Calculated properties

ordered Sr3As1.5P0.5 in #8
functional: N12
remark: doubtful: it includes the strain energy of another functional's geometry
E_form: -0.8 eV/atom

AsSc5Te5 in #12, Lu at the Sc position (site 3 of 3), site fraction 1/20
functional: HISS
density of electronic states g(E) within roughly 0.4 eV on either side of the Fermi level: 0.298 states/eV per atom

RbNaPb2As2 in P3m1, (11-20) surface, 8.5 Å film
functional: MS1
remark: doubtful: it includes the strain energy of another functional's geometry
γ_surf: 0.3 J m-2

AgBiSTe in #129
functional: PET-MAD-S 1.6 (machine-learned potential)
remark: without LO-TO splitting
top zone-centre optical mode: 292 cm^-1

PdPtSn in P-62m, Bi substituting for Sn (next to 6 Pd and 3 Pt), 1 in 9
functional: DFT-HSE06
density of electronic states g(E) within roughly 0.4 eV on either side of the Fermi level: 0.192 states/eV per atom

Cu2InLaO4 in #164, (11-20) facet, film 5.4 angstroms in thickness
functional: DFT-r2SCAN
electron affinity (EA): 3.4 eV

AgCuScY, (110)-cut slab, film thickness ~10 Å
functional: DFT-PBEsol
density of electronic states g(E) within roughly 0.2 eV on either side of the Fermi level: 0.953 states/eV per atom

Al7Cu2LaY2 in #12, neutral antisite La on the Cu sublattice, supercell size: 36 atoms
functional: DFT-r2SCAN
mean radial shift ⟨Δr⟩ of the defect's first neighbours (negative if inward): 0.272 Å
maximum host-atom displacement: 0.285 Å

Ag2BeSiTe4 in #42
functional: BEEF-vdW
remark: doubtful: the gap is so narrow that the bands may be crossed or inverted
computed energy gap: 0.1 eV

GaAl5N6 in Amm2
functional: MS-PBEl
computed largest spacing between adjacent energy levels near the Fermi level: 3.095 eV
computed E_LUMO − E_HOMO: 3.095 eV

Pt2SrZr in #123, (110) facet, film 4.8 angstroms in thickness
functional: PET-MAD-S 1.6 (machine-learned potential)
γ_surf: 1.0 J m-2

ordered MgS0.5Te0.5 in #122, (110) facet, film 6.4 angstroms in thickness
functional: TPSS
computed energy gap: 2.6 eV